Simulation summary

ZnCl* + * → Zn* + Cl* on Ni(111), with * a surface site
functional: harmonic transition-state theory on rev-vdW-DF2
remark: this method missed its lab check on barriers
base-10 logarithm of the forward reaction rate constant in s⁻¹ at 200 °C: 10.1
base-10 logarithm of the forward reaction rate constant in s⁻¹ at 300 °C: 10.4
base-10 logarithm of the forward reaction rate constant in s⁻¹ at 400 °C: 10.7
log10 of the reverse rate coefficient in s⁻¹ per surface site at 300 °C, for unit coverages of the reacting species: 9.2

the reaction AlH(CH3)2* + TaCl5* → AlH(CH3)2Cl* + TaCl4* on Al-terminated Al3Ta(110)
functional: harmonic transition-state theory on optB88-vdW//rev-vdW-DF2
remark: the same calculation in rev-vdW-DF2 missed its lab check on barriers
200 °C forward rate constant per site at unit coverages, log10(k/s⁻¹): 7.4
300 °C forward rate constant per site at unit coverages, log10(k/s⁻¹): 8.2
400 °C forward rate constant per site at unit coverages, log10(k/s⁻¹): 8.8

HfSi(210) surface reaction CH₃N* → CH₃* + N* (Si-terminated slab, cell edges b < c < a)
functional: harmonic transition-state theory on rev-vdW-DF2
remark: this method missed its lab check on barriers
base-10 logarithm of the forward reaction rate constant in s⁻¹ at 200 °C: -3.5
base-10 logarithm of the forward reaction rate constant in s⁻¹ at 300 °C: -0.5
base-10 logarithm of the forward reaction rate constant in s⁻¹ at 400 °C: 1.6
log10 of the reverse rate coefficient in s⁻¹ per surface site at 300 °C, for unit coverages of the reacting species: 1.3

elementary step SiCl₃N(CH₃)₂* → SiCl₂N(CH₃)₂* + Cl* on the Si-terminated (011) surface of MnP-type RhSi (axes b < a < c)
functional: harmonic transition-state theory on r²SCAN+rVV10//rev-vdW-DF2
remark: the same calculation in rev-vdW-DF2 missed its lab check on barriers
base-10 logarithm of the forward reaction rate constant in s⁻¹ at 200 °C: 7.2
base-10 logarithm of the forward reaction rate constant in s⁻¹ at 300 °C: 8.1
base-10 logarithm of the forward reaction rate constant in s⁻¹ at 400 °C: 8.7
log10 of the reverse rate coefficient in s⁻¹ per surface site at 300 °C, for unit coverages of the reacting species: -6.7
log10 of the reaction probability per incident gas molecule at 300 °C: -0.7

the reaction RhH(CO)2* + H* → Rh(CO)2* + H2* on Rh(111)
functional: harmonic transition-state theory on optB88-vdW//rev-vdW-DF2
remark: the same calculation in rev-vdW-DF2 missed its lab check on barriers; the barrier may be too low, as DFT didn't follow the whole path
200 °C forward rate constant per site at unit coverages, log10(k/s⁻¹): 4.9
300 °C forward rate constant per site at unit coverages, log10(k/s⁻¹): 6.8
400 °C forward rate constant per site at unit coverages, log10(k/s⁻¹): 8.2
log10 of the reverse rate coefficient in s⁻¹ per surface site at 300 °C, for unit coverages of the reacting species: 9.6

the reaction CH3CH* → CH3* + CH* on Si-terminated CoSi2(111)
functional: harmonic transition-state theory on r²SCAN+rVV10//rev-vdW-DF2
remark: the same calculation in rev-vdW-DF2 missed its lab check on barriers
base-10 logarithm of the forward reaction rate constant in s⁻¹ at 200 °C: -9.5
base-10 logarithm of the forward reaction rate constant in s⁻¹ at 300 °C: -5.5
base-10 logarithm of the forward reaction rate constant in s⁻¹ at 400 °C: -2.7
log10 of the reverse rate coefficient in s⁻¹ per surface site at 300 °C, for unit coverages of the reacting species: -1.9

SiH₃SiH₂* → SiH₃* + SiH₂* on Ni-terminated δ-Ni₂Si(100) (lattice parameters b < a < c)
functional: harmonic transition-state theory on r²SCAN+rVV10//rev-vdW-DF2
remark: the same calculation in rev-vdW-DF2 missed its lab check on barriers; a bond is so stretched that an adsorbate may be little more than its pieces; the barrier may be too low, as DFT didn't follow the whole path
base-10 logarithm of the forward reaction rate constant in s⁻¹ at 200 °C: 8.6
base-10 logarithm of the forward reaction rate constant in s⁻¹ at 300 °C: 9.3
base-10 logarithm of the forward reaction rate constant in s⁻¹ at 400 °C: 9.7

decomposition of SiCl₃OH* to SiCl₃* + OH* on the Si-terminated (101̄1) facet of hexagonal-phase MoSi₂
functional: harmonic transition-state theory on optB88-vdW//rev-vdW-DF2
remark: the same calculation in rev-vdW-DF2 missed its lab check on barriers
base-10 logarithm of the forward reaction rate constant in s⁻¹ at 200 °C: 4.0
base-10 logarithm of the forward reaction rate constant in s⁻¹ at 300 °C: 5.3
base-10 logarithm of the forward reaction rate constant in s⁻¹ at 400 °C: 6.2
log10 of the reverse rate coefficient in s⁻¹ per surface site at 300 °C, for unit coverages of the reacting species: 2.9
log10 of the reaction probability per incident gas molecule at 300 °C: -6.1

elementary step Mo(CO)₆* → Mo(CO)₅* + CO* on Mo(110) in the presence of 4.6 preadsorbed CO per nm², supercell area of 1.75 nm²
functional: harmonic transition-state theory on RPBE//rev-vdW-DF2
remark: the barrier may be too high, as the path starts above the reactants' lowest state; may be too fast, as any rise to the separated fragments isn't counted
base-10 logarithm of the forward reaction rate constant in s⁻¹ at 200 °C: 9.1
base-10 logarithm of the forward reaction rate constant in s⁻¹ at 300 °C: 9.7
base-10 logarithm of the forward reaction rate constant in s⁻¹ at 400 °C: 10.2
log10 of the reactive sticking coefficient at 300 °C, neglecting site blocking by the layer: 0.0

decomposition of surface-bound Al(CH₃)Br to surface-bound Al(CH₃) and bromine adatom on W(110)
functional: harmonic transition-state theory on optB88-vdW//rev-vdW-DF2
remark: the same calculation in rev-vdW-DF2 missed its lab check on barriers; a bond is so stretched that an adsorbate may be little more than its pieces
base-10 logarithm of the forward reaction rate constant in s⁻¹ at 200 °C: 12.5
base-10 logarithm of the forward reaction rate constant in s⁻¹ at 300 °C: 12.5
base-10 logarithm of the forward reaction rate constant in s⁻¹ at 400 °C: 12.5

reaction AlBr* + H* → Al* + HBr* on Al-terminated γ-TiAl(110)
functional: harmonic transition-state theory on r²SCAN+rVV10//rev-vdW-DF2
remark: the same calculation in rev-vdW-DF2 missed its lab check on barriers; the energy of spin polarization is rev-vdW-DF2's; only an estimate, as no saddle converged; the slab's lower magnetic state isn't used
200 °C forward rate constant per site at unit coverages, log10(k/s⁻¹): -15.9
300 °C forward rate constant per site at unit coverages, log10(k/s⁻¹): -10.7
400 °C forward rate constant per site at unit coverages, log10(k/s⁻¹): -7.0
log10 of the reverse rate coefficient in s⁻¹ per surface site at 300 °C, for unit coverages of the reacting species: 12.2

reaction Ni(CH2CHCH2)(Cp)* → Ni(cyclo[CCHCHCHCH])(CH2CHCH2)* + H* on Al/Ni-terminated NiAl(110) precovered with 12.8 Al per nm², supercell area of 0.94 nm²
functional: harmonic transition-state theory on rev-vdW-DF2
remark: this method missed its lab check on clean surfaces' barriers
base-10 logarithm of the forward reaction rate constant in s⁻¹ at 200 °C: 2.5
base-10 logarithm of the forward reaction rate constant in s⁻¹ at 300 °C: 4.3
base-10 logarithm of the forward reaction rate constant in s⁻¹ at 400 °C: 5.6
log10 of the reaction probability per incident gas molecule at 300 °C: -6.6

SiF₃CH₃(ads) → CH₃(ads) + SiF₃(ads) on Mo₃Si(110) with Si termination
functional: harmonic transition-state theory on r²SCAN+rVV10//rev-vdW-DF2
remark: the same calculation in rev-vdW-DF2 missed its lab check on barriers; DFT didn't follow the whole path
base-10 logarithm of the forward reaction rate constant in s⁻¹ at 200 °C: -0.2
base-10 logarithm of the forward reaction rate constant in s⁻¹ at 300 °C: 1.7
base-10 logarithm of the forward reaction rate constant in s⁻¹ at 400 °C: 3.0
log10 of the reverse rate coefficient in s⁻¹ per surface site at 300 °C, for unit coverages of the reacting species: 0.2
log10 of the reaction probability per incident gas molecule at 300 °C: -10.8

dissociation of adsorbed CH₃N(C)CH₂CH₂N(C)CH₃ into adsorbed CH₃N(C)CH₂CH₂N(C)CH₂ and H on the Al/Co-terminated CoAl(110) surface
functional: harmonic transition-state theory on rev-vdW-DF2
remark: this method missed its lab check on barriers
base-10 logarithm of the forward reaction rate constant in s⁻¹ at 200 °C: 0.7
base-10 logarithm of the forward reaction rate constant in s⁻¹ at 300 °C: 2.8
base-10 logarithm of the forward reaction rate constant in s⁻¹ at 400 °C: 4.4
log10 of the reverse rate coefficient in s⁻¹ per surface site at 300 °C, for unit coverages of the reacting species: 4.6

CCHCHCHO* + O* → CCHCHCO* + OH* step on the (101̄1) surface of Ru
functional: harmonic transition-state theory on RPBE//rev-vdW-DF2
200 °C forward rate constant per site at unit coverages, log10(k/s⁻¹): -1.9
300 °C forward rate constant per site at unit coverages, log10(k/s⁻¹): 0.8
400 °C forward rate constant per site at unit coverages, log10(k/s⁻¹): 2.7
log10 of the reverse rate coefficient in s⁻¹ per surface site at 300 °C, for unit coverages of the reacting species: 2.5

Ta(N(CH₃)₂)* → Ta* + N(CH₃)₂* on the Si-terminated TaSi₂(101̄2) surface
functional: harmonic transition-state theory on RPBE//rev-vdW-DF2
remark: the surface itself rearranges
base-10 logarithm of the forward reaction rate constant in s⁻¹ at 200 °C: -3.6
base-10 logarithm of the forward reaction rate constant in s⁻¹ at 300 °C: -1.0
base-10 logarithm of the forward reaction rate constant in s⁻¹ at 400 °C: 0.9
log10 of the reverse rate coefficient in s⁻¹ per surface site at 300 °C, for unit coverages of the reacting species: 10.7

SiBrI₂_ads → SiI₂_ads + Br_ads on silicon-terminated tetragonal WSi₂(112)
functional: harmonic transition-state theory on RPBE//rev-vdW-DF2
remark: the saddle has no imaginary mode on a rigid slab
base-10 logarithm of the forward reaction rate constant in s⁻¹ at 200 °C: 11.4
base-10 logarithm of the forward reaction rate constant in s⁻¹ at 300 °C: 11.6
base-10 logarithm of the forward reaction rate constant in s⁻¹ at 400 °C: 11.7

the reaction Ir(EtCp)(chd)* + O* → Ir(chd)* + cyclo[C(CH2CH3)(O)CHCHCHCH]* on Ir(111), chd: 1,3-cyclohexadiene
functional: harmonic transition-state theory on r²SCAN+rVV10//rev-vdW-DF2
remark: the same calculation in rev-vdW-DF2 missed its lab check on barriers; the path may rise further; only an estimate, as no saddle converged
200 °C forward rate constant per site at unit coverages, log10(k/s⁻¹): 2.2
300 °C forward rate constant per site at unit coverages, log10(k/s⁻¹): 4.1
400 °C forward rate constant per site at unit coverages, log10(k/s⁻¹): 5.5
log10 of the reverse rate coefficient in s⁻¹ per surface site at 300 °C, for unit coverages of the reacting species: -18.3

reaction CNH* → NH* + C* on N-terminated ε-TaN(10-11)
functional: harmonic transition-state theory on optB88-vdW//rev-vdW-DF2
remark: the same calculation in rev-vdW-DF2 missed its lab check on barriers
base-10 logarithm of the forward reaction rate constant in s⁻¹ at 200 °C: -1.0
base-10 logarithm of the forward reaction rate constant in s⁻¹ at 300 °C: 1.5
base-10 logarithm of the forward reaction rate constant in s⁻¹ at 400 °C: 3.3
log10 of the reverse rate coefficient in s⁻¹ per surface site at 300 °C, for unit coverages of the reacting species: -4.5

the reaction Al(CH3CH(CH2)CH3)2Cl* → Al(CH3CH(CH2)CH3)2* + Cl* on Al-terminated Al3Ti(110)
functional: harmonic transition-state theory on optB88-vdW//rev-vdW-DF2
remark: the same calculation in rev-vdW-DF2 missed its lab check on barriers
base-10 logarithm of the forward reaction rate constant in s⁻¹ at 200 °C: 8.8
base-10 logarithm of the forward reaction rate constant in s⁻¹ at 300 °C: 9.5
base-10 logarithm of the forward reaction rate constant in s⁻¹ at 400 °C: 9.9
log10 of the reverse rate coefficient in s⁻¹ per surface site at 300 °C, for unit coverages of the reacting species: 9.2
log10 of the reaction probability per incident gas molecule at 300 °C: 0.0

cyclo[CH₂CH₂CHCHCH]* → CpH* + H* on Pt(111)
functional: harmonic transition-state theory on optB88-vdW//rev-vdW-DF2
remark: the same calculation in rev-vdW-DF2 missed its lab check on barriers
base-10 logarithm of the forward reaction rate constant in s⁻¹ at 200 °C: 5.8
base-10 logarithm of the forward reaction rate constant in s⁻¹ at 300 °C: 7.0
base-10 logarithm of the forward reaction rate constant in s⁻¹ at 400 °C: 7.9
log10 of the reverse rate coefficient in s⁻¹ per surface site at 300 °C, for unit coverages of the reacting species: 5.2

dissociation of adsorbed CH₃CCHCCH₂ into adsorbed CH₂CCHCCH₂ and H on the Al/Sc-terminated Al₃Sc(111) surface
functional: harmonic transition-state theory on RPBE//rev-vdW-DF2
base-10 logarithm of the forward reaction rate constant in s⁻¹ at 200 °C: 4.6
base-10 logarithm of the forward reaction rate constant in s⁻¹ at 300 °C: 6.1
base-10 logarithm of the forward reaction rate constant in s⁻¹ at 400 °C: 7.1
log10 of the reverse rate coefficient in s⁻¹ per surface site at 300 °C, for unit coverages of the reacting species: 8.2

CHNH₂(ads) → NH₂(ads) + CH(ads) on NiSi₂(111) with Si termination
functional: harmonic transition-state theory on optB88-vdW//rev-vdW-DF2
remark: the same calculation in rev-vdW-DF2 missed its lab check on barriers
base-10 logarithm of the forward reaction rate constant in s⁻¹ at 200 °C: 1.6
base-10 logarithm of the forward reaction rate constant in s⁻¹ at 300 °C: 3.5
base-10 logarithm of the forward reaction rate constant in s⁻¹ at 400 °C: 4.8
log10 of the reverse rate coefficient in s⁻¹ per surface site at 300 °C, for unit coverages of the reacting species: -1.5

splitting of chemisorbed SiCl₃F into adsorbed SiCl₂F and a chlorine adatom on Si-terminated NbSi₂(101̄2)
functional: harmonic transition-state theory on RPBE//rev-vdW-DF2
remark: the reactant is unbound in this method, so this means little
base-10 logarithm of the forward reaction rate constant in s⁻¹ at 200 °C: 4.5
base-10 logarithm of the forward reaction rate constant in s⁻¹ at 300 °C: 5.9
base-10 logarithm of the forward reaction rate constant in s⁻¹ at 400 °C: 6.8